Calculated properties

[vdW-DF-cx] As1 La1 S1 Sr1 (R3m): elastic-constant Debye temperature TD = 303.2 K
[DFT-PBEsol] W2GaC (tungsten gallium carbide) (R3m): elastic-constant Debye temperature TD = 350.6 K